First-principles data

Calculations on face-centered cubic Ag with DFT-PBE yield a Fermi velocity averaged over the Fermi surface of 13.93 10⁵ m/s, a shear modulus (VRH average) of 27.41 GPa, a Young's modulus E in the Hill approximation of 74.72 GPa, a second-order elastic constant C11 of 110.5 GPa, a second-order elastic constant C12 of 80.92 GPa and a second-order elastic constant C44 of 41.40 GPa. When it is measured, the shear modulus is 30 GPa (fcc), the Young's modulus is 82.7 GPa (293 K, isotropic aggregate), the C11 is 120 GPa (fcc, single crystal, 298 K), the C12 is 91.5 GPa (single crystal, 293 K, ultrasonic) and the C44 is 45.4 GPa (cubic, 298 K). Calculations on EuGe2 [P6/mmm, #191] (biaxial ε_∥ = +2%, (0001) plane) with DFT (LDA) yield a Fermi velocity averaged over the Fermi surface of 3.097 10⁵ m/s, a maximum local spin moment of 6.496 μ_B, a strain energy E_s of 8.096 meV/atom and an average in-plane stress (tensile positive) of 3.127 GPa. Calculations on alpha-Ti (+0.5% [1-100] uniaxial strain) with DFT-PBE (remark: doubtful) yield a Fermi velocity averaged over the Fermi surface of 2.527 10⁵ m/s. With SCAN, we obtain for HgSb3 [Pm-3m, #221] (in the HgBi3 lattice) (remark: doubtful) a Fermi velocity averaged over the Fermi surface of 5.111 10⁵ m/s. With AM05, we obtain for SbTe [P6_3/mmc, #194] a Fermi velocity averaged over the Fermi surface of 5.116 10⁵ m/s. Calculations on AuSn2 [Fm-3m, #225] (in the AuGa2 lattice) with rSCAN (remark: doubtful) yield a Fermi velocity averaged over the Fermi surface of 10.48 10⁵ m/s. Calculations on hcp Ir [P63/mmc] (+1.5% biaxial strain in the (11-20) plane) with DFT-PBE (remark: doubtful) yield a Fermi velocity averaged over the Fermi surface of 5.098 10⁵ m/s. Calculations on AgSn [R-3m, #166] with DFT-PBEsol (remark: doubtful) yield a Fermi velocity averaged over the Fermi surface of 12.47 10⁵ m/s.